Calculated properties

Ra2U2O7 (Cmcm, no. 63)
functional: Boltzmann equation in r²SCAN+U
remark: without scattering by spins
ratio of κph along the most conductive direction to that along the least conductive (600 K, Boltzmann equation, r²SCAN+U): 1.97
κ_lat along the lowest-conductivity axis (T = 600 K, BTE, r²SCAN+U): 1.22 W/m-K
average lattice thermal conductivity at 600 K (r2SCAN+U): 1.77 W/m-K